Calculated properties

When a single Zn adatom on 4H-SiC(0001), with one H on each top Si atom (unreacted with the surface) is calculated with rev-vdW-DF2 (remark: the same calculation in r2SCAN+rVV10 missed its lab check), the single-atom adsorption strength relative to the gas-phase atom (higher = more strongly bound) is 0.09 eV.

When an isolated Au adatom on the bare NiAl(110) surface (unreacted with the surface) is calculated with r²SCAN+rVV10 (remark: this method missed its lab check), the single-atom adsorption strength relative to the gas-phase atom (higher = more strongly bound) is 3.65 eV.

When a single Bi adatom on the bare wurtzite ZnO(10$\bar{1}$0) surface (unreacted with the surface) is calculated with r²SCAN+rVV10 (remark: this method missed its lab check), the single-atom adsorption strength relative to the gas-phase atom (higher = more strongly bound) is 1.57 eV.

When a single Fe adatom on bare rutile TiO2(110) (unreacted with the surface) is calculated with GGA-PBEsol (remark: the same calculation in r2SCAN+rVV10 missed its lab check; depends on the slab's thickness), the single-atom adsorption strength relative to the gas-phase atom (higher = more strongly bound) is 3.36 eV.

When an isolated Sb adatom on the bare GaAs(110) surface (unreacted with the surface) is calculated with r²SCAN+rVV10 (remark: this method missed its lab check), the single-atom adsorption strength relative to the gas-phase atom (higher = more strongly bound) is 1.91 eV.

When an isolated Zn adatom on the bare MgO(100) surface (unreacted with the surface) is calculated with HSE06+D3(BJ)//r²SCAN+rVV10 (remark: the same calculation in r2SCAN+rVV10 missed its lab check), the single-atom adsorption strength relative to the gas-phase atom (higher = more strongly bound) is 0.31 eV.

We ran r²SCAN+rVV10 on a single Pt adatom on β-Si3N4(10-10) with 4.5 NH2 and 4.5 NH per nm² (unreacted with the surface) (remark: this method missed its lab check; an atom lies within the surface) and found that its single-atom adsorption strength relative to the gas-phase atom (higher = more strongly bound) is 2.75 eV.

When an isolated Co adatom on the bare AlN(10$\bar{1}$0) surface (unreacted with the surface) is calculated with r²SCAN+rVV10 (remark: this method missed its lab check), the single-atom adsorption strength relative to the gas-phase atom (higher = more strongly bound) is 2.72 eV.

We ran RPBE on a single Co adatom on bare CoSi2(111), ending in a Si-Co-Si trilayer (unreacted with the surface) (remark: the same calculation in r2SCAN+rVV10 missed its lab check) and found that its single-atom adsorption strength relative to the gas-phase atom (higher = more strongly bound) is 4.87 eV.